At the PET-OMat-S (machine-learned potential) level, Y6Ir3CoNi2Zn3 (Imm2) shows a bulk modulus K of 100 GPa.